Simulation summary

Crystal & Symmetry & System & Theory & Remark & Formation energy [eV] \\
\hline
Ca2Rh3P & R-3m & neutral Rh monovacancy, 24-atom cell, from the pure elements & DFT (r2SCAN) & - & 1.27 \\
Ba5Ca & P4/mmm & neutral Ba monovacancy (next to 8 Ba), 24-atom cell, Ca-rich & r²SCAN+SOC & doubtful: it includes the strain energy of another functional's geometry & 1.23 \\